Calculated properties

When CaIn2Ge in P4/mmm is calculated with r2SCAN, the bulk modulus is 50 GPa.